DFT results

| compound | space group | functional | remark | enthalpy of mixing ΔH_mix from the Pm-3m end members BaSr3O4 and BaCa3O4 [meV per atom] |
|---|---|---|---|---|
| tetragonal BaSr2CaO4 | #123 | hybrid DFT (HSE06) | doubtful: it includes the strain energy of another functional's geometry | 15.08 |